Simulation summary

the gas-phase reaction Hf(CH3)2Cp2 + cyclo[OSiH2OSiH2OSiH2OSiH2] → Hf(OSiH2OSiH2OSiH2OSiH2(cyclo[CHCHCHCHCH]))(CH3)2Cp, second reactant: a molecular model of a siloxane ring of four Si; surface modeled: silica by transition-state theory with Eckart tunneling on ωB97M-V//ωB97X-D3(BJ) (remark: not checked against measurements; another of the model's groups binds in the highest saddle, which may lie too low) → base-10 logarithm of the high-pressure-limit probability of reaction per collision at 100 °C -29.6, base-10 logarithm of the high-pressure-limit probability of reaction per collision at 200 °C -24.9, base-10 logarithm of the high-pressure-limit probability of reaction per collision at 300 °C -21.9, base-10 logarithm of the high-pressure-limit probability of reaction per collision at 400 °C -19.7